## rhombohedral Sr₃Bi₂Se₆ [R3̄m, no. 166]
rVV10 results
electron effective mass m*: 0.21 m0

## tetragonal K₂RuO₂Cl₄ [I4/mmm, no. 139]
DFT (LDA) results
remark: doubtful
electron effective mass m*: 7.67 m0

## cubic Ca₂SiGeO₆ [Fm3̄m, no. 225]
DFT-r2SCAN results
electron effective mass m*: 0.32 m0

## orthorhombic CuHg₂AlSe₂S₂ [Fmm2, no. 42]
DFT-HSE06 results
electron effective mass m*: 0.12 m0

## cubic Fr₂TlInBr₆ [Fm3̄m, no. 225]
HLE16 results
electron effective mass m*: 0.44 m0

## monoclinic Cu₂B₂Te₃S [C2, no. 5]
DFT-PBEsol results
electron effective mass m*: 0.39 m0

## tetragonal ZnInAlSe₄ [I4̄, no. 82]
DFT (LDA) results
electron effective mass m*: 0.14 m0

## trigonal Ba₃S₂Se [P3̄m1, no. 164]
DFT-HSE06 results
electron effective mass m*: 0.42 m0

## tetragonal AuAlSiSe₄ [I4̄, no. 82]
HSE12 results
electron effective mass m*: 0.20 m0

## orthorhombic Zn₄SeTe₃ [Amm2, no. 38]
AM05 results
electron effective mass m*: 0.09 m0

## tetragonal Sr₄PbO₅ [I4, no. 79]
DFT-PBEsol results
electron effective mass m*: 0.72 m0

## monoclinic BaSr₃Mg₂As₄ [Cm, no. 8]
DFT-r2SCAN results
remark: doubtful
electron effective mass m*: 0.20 m0

## rhombohedral CdInPSe [R3m, no. 160]
DFT-r2SCAN results
electron effective mass m*: 0.08 m0

## Li2AuI [Fm-3m]
DFT-r2SCAN results
electron effective mass m*: 0.18 m0

## In2BiSbS6 [Pmn21]
SOGGA results
electron effective mass m*: 0.35 m0

## monoclinic K₂TeBr₄I₂ [C2/m, no. 12]
DFT-PBEsol results
electron effective mass m*: 0.52 m0